Simulation summary

LiGdHg16Be2Se20 (space group P-4), (100) surface by r²SCAN (remark: perhaps lowered by a distortion) -> surface energy 0.3 J/m²